{"compound": "TiV2H4", "space_group": "I41/a, tetragonal", "method": "LDA", "density of states within about 0.4 eV of the Fermi level [states/eV per atom]": 0.549}
{"compound": "ordered Nb0.5Ta0.5Si", "space_group": "Pmm2, orthorhombic", "system": "gallium atom occupying a silicon lattice site (next to 2 Nb, 6 Si and 4 Ta), dopant: Ga, 12.5%", "method": "GGA-PBEsol", "density of states within about 0.4 eV of the Fermi level [states/eV per atom]": 0.444}
{"compound": "TiVSiGe", "space_group": "Pmm2, orthorhombic", "method": "LDA", "density of states within about 0.4 eV of the Fermi level [states/eV per atom]": 0.672}
{"compound": "ordered Ti0.5Zr0.5N", "space_group": "R-3m, rhombohedral", "system": "oxygen atom occupying a nitrogen lattice site, substitution level 1/14", "method": "GGA-PBE", "density of states within about 0.4 eV of the Fermi level [states/eV per atom]": 0.412}
{"compound": "Zr2N", "space_group": "P42/mnm", "method": "LDA", "density of states within about 0.4 eV of the Fermi level [states/eV per atom]": 0.531}
{"compound": "rock-salt InP", "space_group": "Fm-3m", "method": "LDA", "remark": "doubtful", "density of states within about 0.4 eV of the Fermi level [states/eV per atom]": 0.496}
{"compound": "Ru3Pt", "space_group": "P-6m2", "system": "Ag substituting for Ru (site 3 of 4), under -1% of biaxial strain in the (0001) plane, 4.17% Ag", "method": "GGA-PBE", "density of states within about 0.4 eV of the Fermi level [states/eV per atom]": 1.078}
{"compound": "SnGe5", "space_group": "P3m1, trigonal", "system": "gallium atom occupying a tin lattice site, substitution level 1/4", "method": "LDA", "density of states within about 0.4 eV of the Fermi level [states/eV per atom]": 0.110}
{"compound": "Ga4Al2N5P", "space_group": "P3m1, trigonal", "system": "neutral gallium vacancy (site 2 of 4), calculated in a cell of 36 atoms", "method": "r²SCAN", "density of states within about 0.4 eV of the Fermi level [states/eV per atom]": 0.164}
{"compound": "TiSnS2Se2", "space_group": "P3m1, trigonal", "system": "gallium atom occupying a tin lattice site, substitution level 1/4", "method": "PBE+D3(BJ)", "density of states within about 0.4 eV of the Fermi level [states/eV per atom]": 0.267}
{"compound": "TaNb5C2N4", "space_group": "P1", "system": "neutral Nb vacancy (site 5 of 5), 24-atom cell", "method": "GGA-PBEsol", "density of states within about 0.4 eV of the Fermi level [states/eV per atom]": 0.345}
{"compound": "In2GaSb3", "space_group": "P3m1, trigonal", "system": "neutral antimony vacancy (next to 1 Ga and 3 In), calculated in a cell of 24 atoms", "method": "r2SCAN+SOC", "density of states within about 0.4 eV of the Fermi level [states/eV per atom]": 0.121}
{"compound": "Y2AlSi2", "space_group": "Immm, orthorhombic", "system": "gallium atom occupying a silicon lattice site, dopant: Ga, 16.7%", "method": "PW91", "density of states within about 0.4 eV of the Fermi level [states/eV per atom]": 0.513}
{"compound": "TiW2CN2", "space_group": "P-6m2, hexagonal", "system": "neutral tungsten-on-titanium antisite, calculated in a cell of 24 atoms", "method": "r2SCAN+SOC", "density of states within about 0.4 eV of the Fermi level [states/eV per atom]": 0.138}
{"compound": "PbCdTe2", "space_group": "R-3m", "system": "neutral Pb interstitial, 28-atom cell", "method": "LDA", "remark": "doubtful", "density of states within about 0.4 eV of the Fermi level [states/eV per atom]": 0.233}
{"compound": "Cr2MoWN4", "space_group": "Fmm2, orthorhombic", "method": "PW91", "remark": "doubtful", "density of states within about 0.4 eV of the Fermi level [states/eV per atom]": 0.672}